Computed values

NbF5 (C2/m) was studied in DFT-r2SCAN, where its ΔH_f equals -3.3 eV per atom. In the lab, it shows a formation enthalpy of -1814 kJ/mol, or -3.133 eV/atom (MoF5 type).